compound & symmetry & system & functional & remark & result \\
\hline
La$_{2}$Ir$_{2}$RhHg & C2/m & - & optB88-vdW & doubtful: it includes the strain energy of another functional's geometry & excess enthalpy over a mechanical mixture of R$\bar{3}$m La$_{2}$Rh$_{3}$Hg and R$\bar{3}$m La$_{2}$Ir$_{3}$Hg -4.360 meV/atom \\
In$_{8}$PAs$_{6}$Sb & Cm & neutral missing As atom ($\mathrm{v_{As}}$) (site 4 of 6), pure-element reservoirs, 32-atom supercell & HSE & doubtful: it includes the strain energy of another functional's geometry & E$_{form}$ 2.48 eV \\